ordered Hg$_{0.75}$Zn$_{0.25}$S (space group P$\bar{4}$3m), antisite S on the Hg sublattice, at the defect's most favorable μ limit by r2SCAN+rVV10 with HSE06 band edges -> formation energy at the VBM for charge state +4 1.48 eV, formation energy at the VBM for charge state +3 1.11 eV, formation energy at the VBM for charge state +2 0.84 eV, formation energy at the VBM for charge state +1 1.01 eV, formation energy at the VBM for charge state 0 1.55 eV, formation energy at the VBM for charge state -1 2.88 eV
EuPt$_{2}$Si$_{2}$ (space group P4/nmm), neutral Pt vacancy defect, 2a site (0.75, 0.25, 0), Pt-rich conditions by r2SCAN -> defect formation energy 1.86 eV
Rb$_{2}$AgCl$_{3}$ (space group Pnma), (001) facet, Ag termination above Cl, from the bulk band edges by r2SCAN+rVV10 -> ionization energy 6.43 eV
Ga$_{2}$VMoO$_{6}$ (space group C2/c), (100) facet, Ga termination above O by r2SCAN+U -> γ$_{avg}$ 1.40 J/m^2, E$_{SS}$ − E$_{V}$ (filled surface states) 0.45 eV, offset of the empty surface band minimum below the bulk CBM 0.23 eV, average tensile surface stress (τ$_{11}$ + τ$_{22}$)/2 0.9 N/m
Ca$_{2}$Ti$_{3}$O$_{8}$ (space group C2/m), antisite Ca on the Ti sublattice, 4h position, fractional coordinates 0, 0.27, 0.5, optimal growth conditions for forming this defect by r2SCAN with HSE06 band edges (remark: further charges may be stable) -> midgap formation energy 2.34 eV
Sr$_{2}$RhSbO$_{6}$ (space group P2$_{1}$/c), (001) facet, Sr$_{2}$O$_{2}$ termination above 2 O, from the bulk band edges by r2SCAN -> ionization energy 2.73 eV
ZrNi$_{2}$P$_{2}$ (space group I4/mmm), (103) facet, Ni termination above P by r2SCAN -> out-of-plane displacement of outer nickel atoms (positive away from the slab centre) -0.31 angstrom
Bi$_{2}$AsS$_{2}$ (space group C2/m), N substituting for S, Wyck. 4i, x/a = 0.47, y/b = 0, z/c = 0.76 by HSE06 -> transition level ε(0/−1) measured from the VBM 0.00 eV, transition level ε(0/−1) measured down from the CBM 0.68 eV
ordered Mg$_{0.5}$Cd$_{0.5}$GeAs$_{2}$ (space group I$\bar{4}$), Al substituting for Ge, 2b site (0, 0, 0.5), under growth conditions most favorable to the defect by r2SCAN+rVV10 with HSE06 band edges -> midgap formation energy 0.33 eV
ZnSi(As$_{0.25}$P$_{0.75}$)$_{2}$ (space group I$\bar{4}$2d), substitutionally disordered alloy by HSE06 -> calculated VBM–CBM gap 1.86 eV
Ba6NiPd (space group P-31c), (0001) surface, ending in Ni over 3 Ba and, on the other side, ending in 3 Ba over Pd by r2SCAN -> γ$_{avg}$ 0.47 J/m^2, average tensile surface stress (τ$_{11}$ + τ$_{22}$)/2 -0.2 N/m
CaCu$_{2}$O$_{4}$ (space group I4$_{1}$/a), Ca/Cu site exchange, charge: 0 by r2SCAN -> energy cost of swapping two nearby atoms 4.27 eV
w-aluminium nitride, Hf substituting for Al neighboring Mg substituting for Al by HSE06 (remark: shallow levels aren't counted) -> highest stable q 1 e, lowest stable net charge -1 e
terbium orthotantalate (space group C2/c), Tb vacancy defect, at the defect's most favorable μ limit by r2SCAN with HSE06 band edges -> midgap formation energy 1.94 eV
Tl$_{3}$USb$_{3}$S$_{8}$ (space group R$\bar{3}$m), neutral Tl vacancy defect, Tl-rich limit by r2SCAN+rVV10 (remark: Another defect let the crystal relax to a form that is 4 meV per atom lower, so the crystal is unstable at 0 K) -> formation energy before relaxation 1.10 eV, change in total magnetic moment 1 Bohr magnetons
niobium(IV) oxide (space group P2$_{1}$/c), (100) facet, O termination above Nb by r2SCAN -> m$_{loc}$ of the uppermost Nb sites 0.00 Bohr magnetons
michenerite (BiPdTe), (100) facet, BiTe termination above 2 Pd by r2SCAN+rVV10 -> surface formation energy 0.65 J/m^2
Cd4Te3Se (space group R3m), F on Se's site by HSE06 -> transition level ε(+1/0) measured from the VBM 1.18 eV, transition level ε(+1/0) measured down from the CBM 0.01 eV
ZrMoGe (space group Pnma), (101) surface, ending in ZrGe over Zr by r2SCAN -> WF 3.67 eV
MnFe(BO$_{3}$)$_{2}$ (space group P$\bar{1}$), (011) facet, 2 O termination above MnFeB$_{2}$O$_{2}$, from the bulk band edges by r2SCAN+U -> ionization energy 7.06 eV
ordered Hf$_{0.5}$Zr$_{0.5}$O$_{2}$ (space group Pc), F substituting for O neighboring Sr substituting for Hf, modeled as an ordered alloy by r2SCAN -> E$_{bind}$ (energy cost of separating the pair) for F$_{O}^{+1}$ + Sr$_{Hf}^{-2}$ ⇌ (F$_{O}$–Sr$_{Hf}$)$^{-1}$ 0.77 eV
W3MoSe8 (space group P-6m2) by r2SCAN+rVV10 -> mean atomic volume 20.7 Å3/atom
Bi$_{3}$(TeO$_{6}$)(BO$_{3}$) (space group P6$_{3}$), (10$\bar{1}$0) facet, half a plane of O termination above half a plane of O and O by r2SCAN -> calculated E$_{gap}$ at the surface 3.10 eV
LiSc3Cl8 (space group R-3m) by r2SCAN+rVV10 -> net magnetic moment of the monolayer 2 μB per formula unit, geometric thickness of one layer (without vdW radii) 3.02 angstrom, interlayer spacing in the crystal 5.94 angstrom, minimum interlayer atom–atom distance 3.66 angstrom
ordered Mg$_{0.25}$Hg$_{0.25}$Cd$_{0.5}$S (space group I$\bar{4}$2m), antisite Hg on the Cd sublattice by DD-RSH-CAM -> transition level ε(+2/0) measured from the VBM 0.35 eV, transition level ε(+2/0) measured down from the CBM 2.45 eV
CuNiMnTe$_{3}$ (space group P2$_{1}$/m) by r2SCAN+rVV10 -> E$_{exfol}$ 23.1 meV/Å², layer exfoliation energy (ΔE$_{exf}$) 78 meV atom⁻¹, monolayer density of states at the Fermi level 0.27 per eV per atom, monolayer work function 4.95 eV, net magnetic moment of the monolayer 3 μB per formula unit
dolomite-type MgSn(BO$_{3}$)$_{2}$, (10$\bar{1}$4) facet, 2 O termination above MgSnB$_{2}$O$_{2}$ by r2SCAN -> surface formation energy 1.06 J/m^2
Ca$_{4}$SiN$_{4}$ (space group P2$_{1}$/c), Cr substituting for Ca, 4e (0.05, 0.08, 0.38), under optimal growth conditions for forming this defect by r2SCAN with HSE06 band edges (remark: further charges may be stable) -> midgap formation energy 1.74 eV
HfO2 (space group Pca21), La on Hf's site next to La on Hf's site by HSE06 (remark: the host may rearrange around La_Hf–La_Hf(+2)) -> net spin magnetic moment m$_{s}$ at defect charge +2 2 Bohr magnetons
ordered PbZr$_{0.5}$Ti$_{0.5}$O$_{3}$ (space group R3m), Sn substituting for Ti by r2SCAN with HSE06 band edges -> no. of unpaired electrons for defect charge +1 1, no. of unpaired electrons for defect charge 0 0.00
quartz-type boron arsenate, (10$\bar{1}$0) facet, O termination above half a plane of O, B (out of BAs), As (out of BAs), half a plane of O, O and O by r2SCAN -> out-of-plane displacement of outer oxygen atoms (positive away from the slab centre) 0.38 angstrom
ordered In$_{0.5}$Al$_{0.5}$Sb (space group P$\bar{4}$m2), Sb vacancy defect by r2SCAN+rVV10 with HSE06 band edges (remark: further charges may be stable) -> emission bandwidth at 300 K for electron capture by a center of charge +1 0.28 eV